First-principles data

We ran DD-RSH-CAM on H at the P position (HP) in ordered Ga₀.₂₅Al₀.₇₅P [P4̄3m, no. 215] (an ordered alloy) and found that its (2+/0) level relative to the valence band maximum is 1.11 eV and its (2+/0) level's depth below the conduction band minimum is 1.34 eV.

We ran PBEsol on rescaled r²SCAN geometries on decohesion at a (111) layer of titanium atoms substituting for iridium in iridium [Fm3̄m, no. 225] (3.91 Ti per nm² or 1 per 4 primitive cells of the plane, neutral cell, cut between atomic planes 2.22 Å apart) (remark: not checked against measurements) and found that its rigid ΔW_sep per Ti atom (doped minus pure crystal) is 0.50 eV, its σ_max of the rigid traction–separation curve (estimated at the r²SCAN peak position) is 44.8 GPa and its estimated change in peak cohesive stress (σ_max − σ_max,pure)/σ_max,pure at the r2SCAN peak-traction opening is 0.2 %.

We ran HSE06-D3(BJ)//r²SCAN+rVV10 on the etch step CH2F2(g) → CH2 (on 1 Si) + 2 F (each on 1 Si) (CH2F2 breaking its C-F bond) on bare 4H-SiC(11-20) (1.07 nm² cell) (remark: not checked against measurements; a lower path may exist; a spin crossing wasn't calculated; its electronic state is in doubt) and found that its activation barrier relative to the adsorbed state is 0.67 eV, its ETS relative to the separated reactants is 0.10 eV, its activation energy of the reverse reaction is 3.30 eV and its overall activation barrier (maximum energy increase from any state to a subsequent one) is 0.67 eV.

When the band of the C-H stretch of CH2 bonded to C and N (the higher in wavenumber of 2 such; one mode per cell) at the reacting site after the step Ge-H* + Hf(NEtMe)4 → Ge-NEtMe* + HfH(NEtMe)3 on Ge(100)-(2×1), with one H on each dimer atom (1.3 nm² cell) is calculated with rev-vdW-DF2 (remark: the product may have lower forms), the mean length of the bonds involved in the stretch is 1.108 angstrom.

We ran HSE06 on a Ga–Cl defect pair (GaZr–ClO) in monoclinic zirconia [P2₁/c, no. 14] (charge +1, spin 1/2, on the O site with 3 Zr at a mean 2.09 Å, about C1 symmetry, nucleus: O with 2 Zr at 2.05 to 2.11 Å and 1 O at 2.26 Å, with the most spin) (remark: this charge is never the stable one) and found that its l = 1 component of the spin population in the atom's PAW sphere is 0.540 electrons.

When Ru(acac)2(CO)2 adsorbed on Ru(10-15) precovered with 5.9 NH per nm² (1.69 nm² cell, acac: acetylacetonate) is calculated with rev-vdW-DF2 (remark: the search may have missed a lower arrangement of the layer), the q_Bader(ads) is -1.08 e, the adsorption-induced work function change is -0.11 eV and the highest harmonic wavenumber of the adsorbate is 3095 1/cm.

When OH(ads) on clean Nb(110) (coverage 0.81 per nm², intact) is calculated with r²SCAN+rVV10, the shortest O(adsorbate)-Nb(surface) bond length is 2.20 angstrom and the maximum change in O–H bond length upon adsorption is -0.009 angstrom.

When a Zr–Zn defect pair (ZrGa–ZnGa) in β-gallium oxide [C2/m, no. 12] (charge +1, spin 1/2, on the Ga site with 4 O at a mean 1.84 Å and the Ga site with 6 O at a mean 2.00 Å, about C1 symmetry, nucleus: O with 3 Ga at 1.87 to 2.03 Å, 2.38 Å from the atom with the most spin) is calculated with HSE06, the ¹⁷O principal hyperfine coupling constant (smallest in magnitude) is -12.8 MHz, the ¹⁷O principal hyperfine coupling constant (middle by magnitude) is -12.9 MHz, the ¹⁷O principal hyperfine coupling constant (largest in magnitude) is -141 MHz and the core-polarization contribution to the ¹⁷O isotropic hyperfine coupling constant is 36.6 MHz.

When a N–In defect pair (NO–InHf) in monoclinic hafnium oxide (charge -1, spin 1/2, on the O site with 3 Hf at a mean 2.08 Å, about C1 symmetry, nucleus: Hf with 6 O at 2.04 to 2.25 Å and 1 N at 2.16 Å, 2.16 Å from the atom with the most spin) is calculated with r²SCAN on HSE06 geometries (remark: this charge is never the stable one; the isotropic part lacks core polarization), the ¹⁷⁷Hf Fermi contact hyperfine interaction is -25.9 MHz and the ¹⁷⁷Hf anisotropic hyperfine parameter b (A∥ = a + 2b) is -0.67 MHz.

When Er at the Hf position (ErHf) in zircon-type hafnium silicate is calculated with r2SCAN, the number of unpaired non-4f electrons (q = 0) is 1 and the number of unpaired non-4f electrons (q = -1) is 0.0.

When an O atom (bonded to 2 In and 2 Ga; 3.20 Å from the defect) at an O vacancy holding two H (charge +2; as one H on metal and a hydroxyl; the missing O was bonded to 4 In; nearest metals In at 2.1 Å, In at 2.3 Å, In at 2.5 Å, In at 2.6 Å and Ga at 3.3 Å) in amorphous In-Ga-Zn oxide (In:Ga:Zn = 4:1:1) is calculated with r2SCAN (remark: such values missed their lab check; a learned potential made the glass), the oxygen-17 quadrupolar coupling C_Q is 4.64 MHz and the asymmetry ηQ of the quadrupole coupling tensor is 0.56.

We ran LAK on r²SCAN geometries on a Zn atom (neighbours O at 1.98, 1.98 and 1.99 Å; H at 1.59 Å; nearest metal Zn at 2.95 Å; 1.59 Å from the defect) at an O vacancy holding one H (charge -1; as H on metal; the missing O was bonded to 1 Ga and 2 Zn; nearest metals Zn at 1.4 Å, Ga at 1.8 Å, Zn at 2.0 Å, Zn at 3.4 Å and In at 3.6 Å) in amorphous In-Ga-Zn-O (In:Ga:Zn = 1:1:4) (remark: such values missed their lab check; a learned potential made the glass; it may ionize in a larger cell; metals trap two of the electrons, and in HSE06 such forms are almost never as stable as charge +1) and found that its ⁶⁷Zn quadrupolar coupling constant C_Q is -18.6 MHz and its asymmetry ηQ of the quadrupole coupling tensor is 0.69.

When zinc blende BeO (stress-free) is calculated with r²SCAN+rVV10, the cell parameter a is 3.791 angstrom.

We ran RPBE on the rearranged defect that replaces one Si with N in palladium monosilicide [Pnma, no. 62] (remark: not checked against measurements; may depend on the cell's size) and found that its formation energy relative to that of off-center N on Si's site is -0.50 eV.

We ran rev-vdW-DF2//r²SCAN+rVV10 on the reaction (O)2Zr(C5H5)(NMe2)* + H2O → (O)2Zr(C5H5)(OH)* + HNMe2 (co-reactant's ligand exchange; following O-H* + ZrCp(NMe2)3 → O-Zr(C5H5)(NMe2)2* + HNMe2 and then O-H* + O-Zr(C5H5)(NMe2)2* → (O)2Zr(C5H5)(NMe2)* + HNMe2; the grafted Zr is bonded to two O of the surface) on SiO₂ (amorphous, OH coverage 4.1 nm⁻²) (1.45 nm² cell) (remark: not checked against measurements; one patch of a glass that a learned potential made; the reference surface relaxed to a lower form) and found that its energy of adsorption of the unreacted species (exothermic taken as negative) is -0.67 eV, its reaction energy with reactants and products at infinite separation is -0.28 eV, its energy of reaction ΔEr at the most favourable site studied (reactants and products both separated) is -0.28 eV, its reaction energy ΔEr before product desorption, referenced to the separated reactants is -0.93 eV and its desorption energy of the gaseous byproduct is 0.65 eV.

When an H atom (of a hydroxyl; nearest O at 1.007 and 1.57 Å; its O has In at 2.26 Å (which has 6 O), In at 2.30 Å (5 O), In at 2.33 Å (6 O)) at interstitial H (charge +1; as a hydroxyl; nearest metals In at 2.6 Å, In at 2.7 Å, In at 2.8 Å, In at 2.9 Å and In at 3.0 Å) in amorphous indium zinc oxide with an atomic In:Zn ratio of 5:1 is calculated with LAK on r²SCAN geometries (remark: such values missed their lab check, which had only other elements; a learned potential made the glass), the nuclear quadrupole coupling constant C_Q of ²H is 0.173 MHz and the asymmetry ηQ of the quadrupole coupling tensor is 0.04.